DFT results

We ran r²SCAN on the (011) surface of Tb6Ni2Ga (Immm) (no spin) and found that its work function is 3.14 eV.

We ran r²SCAN+rVV10 on the (410) surface of CaCdSb2 (Pnma) and found that its work function is 3.90 eV.

When the (041) surface of PdIn3 (Cmcm) is calculated with r²SCAN, the work function is 4.29 eV.

When the (10-10) surface of Rh2Zn3Sn2 (P63/mmc) is calculated with r²SCAN, the work function is 4.27 eV.

When the (10-10) surface of Hf5Ge3 (P63/mcm) is calculated with GGA-PBEsol, the work function is 4.44 eV.

We ran r²SCAN on the (211) surface of ScHfOs2 (Fm-3m) and found that its work function is 3.79 eV.

When the (110) surface of Zr4TiSiSb2 (I4/mcm) is calculated with GGA-PBEsol, the work function is 4.00 eV.

When the (012) surface of TaCoSi (Pnma) (no spin) is calculated with r²SCAN, the work function is 4.38 eV.

When the (201) surface of Ag3BiSe4 (C2/m) is calculated with r²SCAN, the work function is 5.24 eV.

When the (001) surface of ScMoSi (Pnma) is calculated with r²SCAN, the work function is 3.69 eV.

When the (110) surface of LiHfAl6 (Fm-3m) is calculated with r²SCAN, the work function is 3.88 eV.

When the (101) surface of LaCo2Ga5 (Immm) is calculated with r²SCAN, the work function is 4.57 eV.

We ran r²SCAN on the (121) surface of HfVTc (Imma) and found that its work function is 3.98 eV.

When the (311) surface of Fe5Sn (Cmmm) is calculated with r²SCAN, the work function is 4.55 eV.

We ran r²SCAN on the (101) surface of La6MgCo2 (Immm) (no spin) and found that its work function is 2.93 eV.

When the (210) surface of Sc2ZrCo (Pnma) (no spin) is calculated with GGA-PBEsol, the work function is 3.28 eV.